{"compound": "CrNbC2", "system": "(11-20) film, about 7 Å thick (on the ordered crystal's own axes), with Hf for the outermost Cr", "method": "DFT (r2SCAN)", "remark": "doubtful", "density of states N(E) averaged over approximately E_F ± 0.2 eV [states/eV per atom]": 0.480}
{"compound": "zinc-blende Si₀.₅Ge₀.₅", "system": "(110) face, 9.8 Å film, hydrogen-capped", "method": "DFT (PBEsol)", "electron affinity [eV]": 3.49}
{"compound": "ordered Na₀.₇₅Li₀.₂₅Br", "space_group": "P4̄3m", "method": "HSE06@PBE", "computed energy gap [eV]": 5.35}
{"compound": "HfSeS", "space_group": "P3m1", "system": "two-dimensional structure, 3 layers", "method": "PET-OMAD-S+D3(BJ) (machine-learned potential)", "energy of cleavage [J m⁻²]": 0.68}
{"compound": "AuGaAl", "space_group": "R3̄m", "system": "(112̄0) face, 4.3 Å film", "method": "DFT (PBEsol)", "vacuum work function [eV]": 4.48}
{"compound": "Ga2BSbP2", "space_group": "P1", "method": "DFT (LDA)", "⟨d_NN⟩ for Sb [angstrom]": 2.267}
{"compound": "AuSn", "space_group": "Cmcm", "system": "As incorporated on the Sn sublattice, under -1.5% of biaxial strain in the (11-20) plane, 1 in 16", "method": "PET-MAD-S 1.6 (machine-learned potential)", "ΔE_sub [eV]": 0.58}
{"compound": "HfZrSe₂Te₂", "space_group": "P2/m", "system": "two-dimensional structure, 2 layers", "method": "DFT (LDA)", "vacuum work function [eV]": 5.21}
{"compound": "Ge5Si", "space_group": "R3", "system": "neutral Ge vacancy (site 6 of 6), 24-atom cell, Ge-rich", "method": "MACE-MPA-0 (machine-learned potential)", "E_f [eV]": 2.33}
{"compound": "YScInN3", "space_group": "Imm2", "method": "DFT (PBE)", "lowest q = 0 optical phonon frequency ν_opt (minus sign if imaginary) [cm⁻¹]": 113.5, "relative permittivity ε_r (electronic contribution, averaged over directions)": 9.567, "mean long-wavelength refractive index": 3.093}
{"compound": "Au2O3", "space_group": "Fdd2", "system": "(010) surface, 6.4 Å film", "method": "DFT (PBE)", "IP [eV]": 6.58}
{"compound": "NaBiS2", "space_group": "R-3m", "system": "(11-20) surface, 6.0 Å film", "method": "DFT (r2SCAN)", "electron affinity [eV]": 3.92}
{"compound": "Sn2GeSe6", "space_group": "P-31m", "method": "PBEsol+D3(BJ)", "average volume per atom [Å³ per atom]": 22.9}
{"compound": "Cr₆CdGe", "space_group": "Pm3̄", "method": "DFT (PBEsol)", "computed energy gap [eV]": 0.00}
{"compound": "In2GaAl3N6", "space_group": "Cm", "system": "Zr substituting for In (site 1 of 2), 1 in 6", "method": "DFT (LDA)", "remark": "doubtful: it includes the strain energy of another functional's geometry", "ΔE_sub [eV]": -1.92}
{"compound": "bcc Ra", "system": "(110) face, 14.3 Å film", "method": "DFT (PBEsol)", "surface energy σ [J m⁻²]": 0.31}
{"compound": "MgTaN2", "space_group": "P4/mmm", "system": "(110) surface, 4.4 Å film", "method": "PET-OMAD-S (machine-learned potential)", "surface energy σ [J m⁻²]": 1.14}
{"compound": "HfPtSe₃Te", "space_group": "Pm", "method": "PBE+D3(BJ)", "average volume per atom [Å³ per atom]": 23.5}
{"compound": "HfZrSn₄S₈Se₄", "space_group": "P1", "system": "neutral Se vacancy defect (site 2 of 4), 36-atom cell", "method": "DFT (r2SCAN)", "remark": "doubtful: the moment doesn't fit the electron count, so bands are partly filled on this k-mesh", "total spin magnetic moment of the cell [μB]": 1.832, "largest single-site spin moment (m_max) [μB]": 0.315}
{"compound": "Zn₃Si₂GeN₆", "space_group": "P31m", "system": "(101̄0) face, 14.0 Å film", "method": "DFT (PBE)", "surface energy σ [J m⁻²]": 0.99}
{"compound": "InLiO", "space_group": "P4/mmm", "system": "neutral In vacancy defect, 24-atom cell", "method": "DFT (PBEsol)", "density of states N(E) averaged over approximately E_F ± 0.4 eV [states/eV per atom]": 0.209}
{"compound": "LiNH₂O₃", "space_group": "P2₁/c", "system": "two-dimensional structure, 2 layers", "method": "DFT (r2SCAN)", "IP [eV]": 5.96}
{"compound": "rock-salt ScP", "space_group": "Fm3̄m", "system": "Zr incorporated on the Sc sublattice, 1 in 16", "method": "SevenNet-0 (machine-learned potential)", "ΔE_sub [eV]": 0.20}
{"compound": "PbSnTe₂", "space_group": "R3̄m", "system": "(112̄0) face, 6.9 Å film", "method": "DFT (PBE)", "mean distance to the closest neighbouring atom [angstrom]": 3.125, "slab thickness d between the centres of the outermost atoms [angstrom]": 4.385, "closest atom–atom distance [angstrom]": 3.089}